1. GaAlAsBi (space group R3m): PBE+D4 electronic density of states near the Fermi level (within about 0.2 eV) 0.076 states/eV per atom
2. ZrVAs2Cl2 (space group Pm), sheet, 1 layer: PBE+D3(BJ) mean nearest-neighbor separation 2.501 Å, distance between the outermost atomic planes 3.272 Å, unit-cell edge length a 3.464 Å, b-axis lattice constant 6.062 Å
3. α-germanium monotelluride(11-20) slab (space group R3m), thickness t = 12.5 Å: RPBE electron affinity (EA) 3.71 eV [measured: GeTe (R3m): electron affinity 4.2 eV (2e+20 carriers per cm³, from Al-Al2O3-GeTe junction, tunnelling)]
4. ordered W0.5Mo0.5N (space group Pnnm): DFT-PBE electronic density of states near the Fermi level (within about 0.2 eV) 0.442 states/eV per atom, isotropic shear modulus μ (Hill approximation) 231.5 GPa, aggregate Young's modulus Y (VRH) 573.8 GPa
5. zinc-blende SiGe (space group F-43m), In substituting for Si, 12.5% In: DFT-PBEsol unit-cell edge length a 5.607 Å, average nearest-neighbor distance at the 4-coordinate dopant site 2.535 Å, volume change per atom 3.658 %
6. β-gallium(III) oxide: SevenNet-l3i5 (machine-learned potential) formation energy per atom -1.85 eV/atom [measured: formation enthalpy -256 kcal/mol]
7. ordered Ba0.25Sr0.25Ca0.5TiO3 (space group I4/mmm): r²SCANh (remark: doubtful: it includes the strain energy of another functional's geometry) energy of mixing ΔE_mix (reference states: BaCaTi2O6 and SrCaTi2O6, both in space group P4/mmm) 2.541 meV atom⁻¹
8. Al3Ga3As5Sb (space group P1), H_i^{×} defect, supercell size: 24 atoms: DFT-PBE calculated maximum bandgap in the neighbourhood of the Fermi energy 0.519 eV, calculated HOMO-LUMO energy gap ΔE_HL 0.000 eV
9. tungsten digermanide (WGe2) (space group I4/mmm), (100) slab, thickness t = 6.6 Å: PET-OMAD-S (machine-learned potential) surface energy γ 2.16 J m-2
10. AlTlBr4 (space group C2/m), 2D sheet, 1-layer: rev-vdW-DF2 directionally averaged hole effective mass (harmonic mean) 0.636 m_e
11. Al6As4PSb (space group Cm): DFT-PBEsol calculated maximum bandgap in the neighbourhood of the Fermi energy 0.862 eV, calculated HOMO-LUMO energy gap ΔE_HL 0.862 eV
12. Zn2Cd4S3Se3 (space group P3m1), As_S defect (next to 1 Cd and 3 Zn), site fraction 1/9: PBE+D4 (remark: doubtful: it includes the strain energy of another functional's geometry) substitution energy 2.28 eV
13. ordered Mg0.75Cd0.25, film with its surfaces parallel to the (111) planes, about 8 Å thick, with bismuth in place of the outermost cadmium: PBE+D3 workfunction 3.82 eV
14. Ge2Sb2Se5 (space group P-3m1), 2D sheet, 1-layer: rSCAN ionisation energy 5.34 eV
15. Ta2AsP (space group P-6m2): DFT-r2SCAN electronic density of states near the Fermi level (within about 0.2 eV) 0.150 states/eV per atom
16. ordered Ga0.6Al0.4As0.8Sb0.2(11-20) slab (space group R3m), thickness t = 4.1 Å: PET-MAD-S 1.6 (machine-learned potential) surface energy γ 0.55 J m-2